Formula	Symmetry	System	Method	Remark	Result
gas-phase reaction [WBr5]2 → 2 WBr5	-	-	a collision-limit estimate on PBE0-D3(BJ)	not checked against measurements; a ground state's spin is unsure; spin-orbit coupling is treated only roughly; at the collision or kT/h limit	log₁₀ of the upper-bound high-pressure-limit rate coefficient in s⁻¹ at 300 °C 13.1
rhombohedral lithium metaniobate	No. 161	Al interstitial defect	DFT-r2SCAN	the guest may have taken a host atom's site	net atomic charge of Al from Bader analysis, defect charge state +3 2.60 e
amorphous phase of InGaZnO4	-	reaction In-O + H2O → In-OH + H-O of one molecule with one In-O bond, one 2.13 Å bond, chosen for its low-lying saddle point, between the attacked In (bonded to 5 O) and the leaving O (bonded to 1 Ga and 2 In, at 94° and 120° to the bond)	r2SCAN on r2SCAN+rVV10 geometries	not checked against measurements; a learned potential made the glass; other bonds change too; the search is unsure in glasses with a metal	E(pre-reaction complex) − E(empty glass) − E(free molecule) -0.53 eV
amorphous In-Ga-Zn-O (In:Ga:Zn = 1:1:2)	-	In atom (bonded to 4 O; to 5 O without the defect; 2.63 Å from the defect) at an O vacancy holding one H (charge +1; as H on metal; the missing O was bonded to 3 In and 1 Zn; nearest metals Zn at 1.9 Å, In at 2.2 Å, In at 2.3 Å, In at 2.7 Å and Zn at 3.6 Å)	DFT-r2SCAN	not checked against measurements; a learned potential made the glass; includes a lasting rearrangement of the glass; without the cell's charged background, about 0.2 eV higher per unit of positive charge; with the core hole its sign may differ	initial-state In 1s core-level binding energy shift relative to the In average in the defect-free film 0.96 eV; initial-state In 1s core-level shift (CLS) from the same atom's binding energy in the pristine structure 0.56 eV
HfO2	Pca21	Si on Hf's site, in its lowest form at each charge	DFT-HSE06	the supercell may bias an open shell's anisotropy; not checked against measurements	strain derivative of the defect formation energy, dE_f/dε, for biaxial tension in the (001) plane, q = +1, EF at the VBM 26 meV/%; first derivative of the defect formation energy with respect to tensile strain, [100] uniaxial stress, q = +1, Fermi level pinned at the top of the valence band -66 meV/%
hydroxylated monoclinic ZrO2(-111), with 4.5 bridging OH per nm²	-	reaction O-H* + SiH2(NEt2)2 → O-SiH2(NEt2)* + HNEt2 (first ligand exchange), 1.33 nm² cell	r2SCAN+rVV10	this method missed its lab check on barriers; a higher saddle may lie on the way; the by-product is still bonded	reverse barrier from the adsorbed products 0.02 eV
IrSi	Pnma	0.2 at.% excess Si	RPBE + transition-state theory with r2SCAN vibrations	the same calculation in r2SCAN missed its lab check on diffusion in compounds; the perfect crystal would probably distort at 0 K; a lower path may exist; the crystal distorts easily, so it may depend on the cell; may not be converged with the cell's size	Ea of the net-transport (non-tracer) diffusivity of Ir along b at 300 °C 2.25 eV; log₁₀ of the b-axis Ir diffusivity for net mass transport (not the tracer diffusivity) in cm²/s at 100 °C -37.3; log₁₀ of the b-axis Ir diffusivity for net mass transport (not the tracer diffusivity) in cm²/s at 300 °C -26.6; log₁₀ of the b-axis Ir diffusivity for net mass transport (not the tracer diffusivity) in cm²/s at 400 °C -23.7
As dangling bond (backed by two Ga and one As) near the interface of Al2O3 on As-terminated GaAs(001)	-	1.2 Å into the GaAs from interface 1, the upper As-terminated (001) face of GaAs against Al2O3, total charge 0, reaction: As• + H2 → As-H + H	LC-ωPBE	one path at one site in one model; the dangling bond's spin starts on another atom; a route with other bond changes is lower; the released atom ends up bonded, not free; not checked against measurements	energy barrier from the initial state to the transition state 0.76 eV; reverse activation energy 0.90 eV